DFT results

When Pd substituting for Al (Pd_Al) in AlN (aluminum nitride) (uncharged, 3 unpaired e⁻) is calculated with hybrid DFT (HSE06), the smallest eigenvalue of the on-site force-constant matrix of Pd is 11.9 eV/Å², the middle eigenvalue of the on-site force-constant matrix of Pd is 12.9 eV/Å² and the on-site force constant of Pd along the stiffest direction is 12.9 eV/Å². We ran rev-vdW-DF2 on an adlayer of atomic F on Si-terminated CoSi2(111) (1.12 nm² cell) (remark: not checked against measurements) and found that its average formation energy per adsorbate with respect to F₂ gas, 0.9 adsorbates/nm² is -3.80 eV. We ran PBEsol + defect scattering theory on a Hf antisite on the Al site (Hf_Al) in Al₃Hf in I4/mmm, tetragonal (Al 4d site, D0_22 structure) (remark: not checked against measurements) and found that its direction-averaged residual resistivity per atomic percent in the dilute limit is 34.0 μΩ cm per at.%. We ran DFT (r2SCAN) on (In, Nb)-codoped t-Hf₀.₅Zr₀.₅O₂ (P42/nmc) with dopants on 12.5% and 12.5% of cation sites, respectively (stress-free, Hf₁₂Zr₁₂In₄Nb₄O₆₄ SQS supercell, one configuration) (remark: not checked against measurements; the tetragonal cell is distorted, and is tetragonal only on average; the cell is held, and may deform if free) and found that its mean electronic dielectric constant is 4.96. When wurtzite GaN with Mg on 4.17% of the cation sites and Ge on 4.17% of the cation sites (stress-free, one quasi-random Ga44Mg2Ge2N48 cell, single domain) is calculated with r2SCAN+rVV10 (remark: not checked against measurements), the piezoelectric coefficient e33 is 0.81 C/m2, the piezoelectric coefficient e31 is -0.44 C/m2, the piezoelectric coefficient e15 is -0.32 C/m2 and the substrate-clamped piezoelectric coefficient (e31,f) is -0.65 C/m2. We ran RPBE//rev-vdW-DF2 on the reaction CH3CH(CH3)NC(CH3)NC(CH2)CH3* + O* → CH3CH(CH2)NC(CH3)NC(CH2)CH3* + OH* on Cu(111) and found that its E_act vs. separately adsorbed reactants is 1.41 eV. When gaseous NO2 (name: nitrogen dioxide) is calculated with ωB97X-D3(BJ), the nitrogen–oxygen distance (centre to ligand) is 1.185 Å and the oxygen–nitrogen–oxygen angle is 134 °. We ran hybrid DFT (HSE06) on Tc on Hf's site in monoclinic HfO2 (in its lowest form at each charge) (remark: not checked against measurements) and found that its V_rel (q = 0) is -1.5 Å³. When Zn on Si's site in beta-Si3N4 in P63/m (charge -2, no free-carrier scattering, 1e20 defects/cm³, averaged over directions) is calculated with PBEsol (partly with r2SCAN force constants) + T-matrix and Boltzmann transport (remark: the same calculation in r2SCAN missed its lab check on dopants that give free carriers; may not be converged in the phonon mesh; this method makes the pure crystal's conductivity far too high), the LTC at 300 K with the defect modelled solely by its mass difference ΔM is 111 W/(m·K). When the oxidative addition reaction IrCl(CO)₂ + H₂ → IrH₂Cl(CO)₂ in the gas phase is calculated with ωB97X-D3(BJ), the length of the broken H–H bond at the product geometry is 1.74 Å, the Mayer bond order of the broken H–H bond in the product is 0.08, the new Ir–H bond length in the product is 1.56 Å, the Ir–H Mayer bond order in the product (new bond) is 0.86 and the partial charge on the product's iridium atom (Hirshfeld scheme) is 0.06 e. We ran transition-state theory on optB88-vdW//r2SCAN+rVV10 on the reaction [C4H9S]* + TiCl4 → Cl* + [C4H9S]TiCl3 at a full inhibitor layer of butanethiol (bound by BuSH → C4H9S* + ½ H2; 5.7 per nm²) on clean Ru(0001) surface (1.57 nm² periodic slab, gas held at 10 Pa) (remark: not checked against measurements; from a constrained structure, not a true saddle; the top may be a constrained point on the way into the layer; with estimated vibrations) and found that its kB T² d ln k/dT for the reaction from the adsorbed state at 250 °C is 2.62 eV, its base-10 logarithm of the unimolecular rate constant from the adsorbed state in s⁻¹ at 250 °C is -13.2 and its base-10 logarithm of the reactive sticking coefficient, 250 °C is -23.1. We ran rev-vdW-DF2//r2SCAN+rVV10 on the reaction O-H* + WF6 → O-WF5* + HF on amorphous Al2O3 with 7.2 OH per nm² (1.11 nm² cell) (remark: not checked against measurements; one patch of a glass that a learned potential made; other bonds change too; the slab has a lower form) and found that its E(adsorbed products) − E(separated reactants) is -0.86 eV, its ΔE_rxn (separated reactants → separated products) is -0.17 eV and its by-product desorption energy is 0.69 eV. When gaseous Zr(OEt) (name: ethoxozirconium) is calculated with ωB97M-V//ωB97X-D3(BJ) (remark: not checked against measurements), the ionization energy without geometry relaxation is 5.99 eV, the IP_ad is 5.95 eV, the vertical EA is 0.19 eV, the adiabatic electron affinity EA_ad is 0.33 eV and the VDE (anion) is 0.46 eV. When the gas-phase ion-pair formation e⁻ + TiF4(PMe3) → TiF3(PMe3)⁺ + F⁻ + e⁻ is calculated with B2GP-PLYP-D3(BJ)//ωB97X-D3(BJ) (remark: not checked against measurements), the thermodynamic energy threshold E_thr at 0 K is 8.46 eV. When the gas-phase dissociative ionization e⁻ + GaMe2(NEtMe) → GaMe2 + NEtMe⁺ (rearranged) + 2 e⁻ is calculated with ωB97M-V//ωB97X-D3(BJ) (remark: not checked against measurements), the thermodynamic energy threshold E_thr at 0 K is 8.56 eV. When PO* → O* + P* on Co/Si-terminated CoSi(100) is calculated with rev-vdW-DF2 (remark: this method missed its lab check), the intrinsic activation energy of the surface step, from the adsorbed reactant is 0.23 eV. When Mg substituting for Si (Mg_Si) in 4H-silicon carbide (ground-state configuration in each charge state) is calculated with DFT (r2SCAN) (remark: not checked against measurements), the V_rel (q = 0) is 7.4 Å³, the biaxial strain coefficient of the formation energy, (001) plane, tensile strain positive, charge state q = 0 is -146 meV/% and the strain derivative of the defect formation energy under uniaxial tension along [100], charge state 0 is -59 meV/%. We ran r2SCAN with semicore states on a Zn atom (bonded to 5 O at 1.99 to 2.21 Å) in a-InGaZnO₄ (pristine structure from quench run 5) (remark: such values missed their lab check; a learned potential made the glass) and found that its ⁶⁷Zn NMR quadrupolar coupling parameter C_Q is 20.6 MHz. When a 4-layer stack of MoSe2 in AbA CaC AcA CaC stacking (sites lettered from the bottom, anions in capitals) is calculated with r2SCAN+rVV10, the out-of-plane distance between the interfacial atomic planes of layers 1 and 2 from the bottom is 3.254 Å, the out-of-plane distance between the interfacial atomic planes of layers 2 and 3 from the bottom is 3.248 Å and the out-of-plane distance between the interfacial atomic planes of layers 3 and 4 from the bottom is 3.255 Å. When an O atom (bonded to 3 Al at 1.82 to 1.96 Å; 4.5 Å from the defect's centre; 5.3 Å into the amorphous Al2O3 from the interface) at an O vacancy (charge 0; 5.1 Å into the amorphous Al2O3 from the interface) in a stack of a-Al₂O₃/a-InGaZn₄O₇ stack is calculated with HSE06 ΔSCF (remark: atoms' shifts narrowly missed their lab check; one small model of the interface; includes this model's interface dipole), the O 1s binding energy shift relative to the average inside the defect-free amorphous InGaZn₄O₇ is 0.44 eV. When an added Zn atom in a-Al₃O₃N (net charge 0, mean of per-cell minimum-energy sites) is calculated with r2SCAN+rVV10 on r2SCAN geometries (remark: not checked against measurements; a learned potential made the glass), the solution energy relative to bulk Zn is 1.98 eV and the solution energy with a gas-phase Zn atom as reference is 0.30 eV. We ran ωB97M-V//ωB97X-D3(BJ) on gaseous TiMe (name: methyltitanium) (remark: the doublet is spin-contaminated, so the true gap may differ much) and found that its relative electronic energy of the doublet state (quartet = 0) is 0.21 eV. We ran r2SCAN+rVV10 on benzaldehyde adsorbed on α-cristobalite SiO2(101) with 2.4 OSiMe3 and 2.4 OH per nm² (coverage 0.61 per nm², intact) (remark: not checked against measurements; distant slab atoms move, so it may depend on the cell's size; one of several forms of this termination; at best metastable, as a reacted form is lower in r2SCAN+rVV10) and found that its E_slab+ads − E_slab − E_ads,free is -0.80 eV. We ran harmonic transition-state theory on optB88-vdW//rev-vdW-DF2 on the reaction CH2NH* → CHNH* + H* on Al-terminated Al3Ta(110) (remark: the same calculation in rev-vdW-DF2 missed its lab check on barriers) and found that its log10 kf(200 °C) in s⁻¹ is 3.8, its log10 kf(300 °C) in s⁻¹ is 5.4, its log10 kf(400 °C) in s⁻¹ is 6.6 and its log10 of the reactive sticking coefficient at 300 °C is -0.1.